Computed values

thermal ALD of CuAl2 on Al-terminated θ-CuAl2(001) from [Cu(Me-amd)]2, then AlCl3, then H2, doses: 10 Pa for 2 s then 100 Pa for 10 s then 100 Pa for 10 s, with 5 s purges, Me-amd: N,N'-dimethylacetamidinate
functional: a mean-field microkinetic model on r²SCAN+rVV10//rev-vdW-DF2 (worse than guessing on published processes)
remark: this model missed its lab check; growth from the precursor alone may be false; the precursor already loosens a ligand as it lands; the model has no sink for the precursor's carbon, so any that stays limits growth; saturation is unsure, as dense layers rebuild the surface; no growth of CuAl2, with solid AlN favoured; that may be false, as this functional puts deposition too far uphill
net areal density of Al atoms added per cycle at 100 °C: 0.00 atoms/nm²
net areal density of Cu atoms added per cycle at 100 °C: 0.00 atoms/nm²
net areal density of Al atoms added per cycle at 400 °C: 0.00 atoms/nm²
net areal density of Cu atoms added per cycle at 400 °C: 0.00 atoms/nm²

Mo (Im-3m), W on Mo's site
functional: RPBE on r²SCAN geometries
remark: not checked against measurements
solution energy of W relative to bulk W: -0.01 eV

α-cristobalite SiO2(101) surface with 4.9 single silanol groups per nm², ordered monolayer of the silanetriol C6H8O3Si (O-H* + R-Si(OH)3 → O-Si(OH)2R* + H2O, R = phenyl), grafting density 2.45 molecules/nm², 1 per simulation cell
functional: rev-vdW-DF2
remark: this kind of calculation missed its lab check; such tilts were far too large; the silanes aren't cross-linked
θ_tilt of the chains (vs surface normal): 75 degrees

amorphous GaZnO_x (Ga/Zn = 1/2), 24 Ga atoms, non-defective cell, melt-quench realization 2
functional: r²SCAN
remark: such values missed their lab check; a learned potential made the glass
mean absolute ⁷¹Ga quadrupolar coupling constant C_Q over all sites: 16.8 MHz
mean abs(C_Q) of ⁷¹Ga (22 sites, Ga–O CN = 4): 16.6 MHz

the gas-phase dissociation AgO⁺ → Ag⁺ + O
functional: ωB97M-V//ωB97X-D3(BJ)
remark: not checked against measurements
ΔE of dissociation at 0 K: 0.55 eV

second transition state in the aqueous cleavage of the Si-H bond of SiH2F-H by water, 3 further explicit waters, in pure water, associative path; at this point: 2 H transfers
functional: B3LYP-D4/C-PCM
silicon–hydrogen separation along the bond to the leaving group: 1.488 Å
magnitude of the unstable-mode frequency: 358 cm-1

Ag (Fm-3m), Mg on Ag's site at the intrinsic stacking fault on (111)
functional: PBEsol on rescaled r²SCAN geometries (VASP)
remark: not checked against measurements
segregation energy at the site closest to the fault plane (negative = bound): -0.020 eV

Cl-terminated Si0.5Ge0.5(100)-(2×1) (one Cl per dimer atom), one impact of a neutral 25 eV Ar atom, incident along the normal, aimed at a point 0.1 Å from the middle of the widest gap between the top atoms, on a line that passes 1.85 Å from Ge 1.2 Å below the top and 0.23 Å from Ge 2.5 Å below the top, slab at 0 K
functional: r²SCAN molecular dynamics
remark: one trajectory, not a mean
largest recoil energy imparted to any one chlorine atom of the target: 0.13 eV

gaseous SeMe(CF3), name: methyl(trifluoromethyl)selenium
functional: B2GP-PLYP-D3(BJ)//ωB97X-D3(BJ)
vertical IP: 9.44 eV

amorphous mixed oxide of indium, gallium and zinc in the atomic proportions 5:1:3, O atom (bonded to 1 In and 3 Zn; 3.67 Å from the defect) at an O vacancy (charge 0; the missing O was bonded to 2 In, 1 Ga and 1 Zn; nearest metals Ga at 1.8 Å, In at 2.1 Å, In at 2.1 Å, Zn at 2.5 Å and Ga at 3.5 Å)
functional: r²SCAN
remark: such values missed their lab check; a learned potential made the glass
¹⁷O NMR quadrupolar coupling parameter C_Q: 3.15 MHz
asymmetry parameter η of the electric field gradient tensor: 0.85

zircon-type hafnium silicate, Bi-for-Hf substitution
functional: DD-RSH-CAM
remark: spin-orbit coupling matters here, and is left out; a charge may not be stable; this method missed its lab check
(0/+1) charge transition level above the VBM: 2.90 eV
(0/+1) charge transition level below the CBM: 5.96 eV
(-1/0) charge transition level above the VBM: 3.00 eV
(-1/0) charge transition level below the CBM: 5.87 eV

gas-phase reaction Al(C2H5)2(EtCp) → Al(C2H5)2(CH3) + cyclo[C(CH2)CHCHCHCH]
functional: CCSD(T)//PBE0-D3(BJ)
remark: not checked against measurements
reaction enthalpy at 298 K: 148.4 kJ mol⁻¹

a 5-atom Ru cluster on bare IrO2(110), lowest flat-lying form
functional: r²SCAN+rVV10
remark: may include a change of the surface itself; the thin slab distorts
minimum Ru–Ru distance within the cluster: 2.27 Å
distance to the nearest surface O atom: 1.98 Å
net Bader charge of the cluster: 2.35 e
net Hirshfeld spin moment of the cluster: 2.0 μB
adhesion energy of the cluster to the support, without cluster relaxation energy (positive = attractive): 14.45 eV

adsorbed SiICH3 on Si-terminated tetragonal WSi2(112)
functional: rev-vdW-DF2
remark: this method missed its lab check
E_f (vs. CH4(g), SiH4(g), HI(g), H2(g)): -1.52 eV

chlorine-terminated m-HfO2(-111) with a Cl surface density of 9.2 nm⁻², ligand transfer Cl* + BBr3 → Br* + BClBr2, which hands Br to a top Hf atom (originally bonded to 4 O and 3 Cl), periodic surface cell, 1.31 nm² in area
functional: RPBE//r²SCAN+rVV10
remark: not checked against measurements; a far lower form of the product probably exists; includes the strain of a crowded layer
ΔE (separated reactants → separated products): 0.01 eV
reaction energy from the separated reactants to the adsorbed products, before desorption: 0.21 eV
desorption energy of the volatile product: -0.19 eV

bare (111)-oriented copper surface, C atom (bonded to 3 H, and to 3 Cu of the surface) of intact adsorbed CH3, surface coverage 1.14 nm⁻²
functional: r²SCAN ΔSCF on r²SCAN+rVV10 geometries
remark: not checked against measurements
work-function-corrected C 1s binding energy shift vs. C with 4 bonded H neighbours in CH4 vapour (Φ of the adsorbate-free surface added): -2.38 eV
C 1s binding-energy shift excluding final-state relaxation, with the pre-adsorption surface work function added (reference: C bonded to 4 H in gas-phase CH4): 1.75 eV
screening contribution ΔE_scr to the C 1s XPS shift from C with 4 H nearest neighbours in CH4 vapour, after adding the surface's pre-adsorption work function: -4.13 eV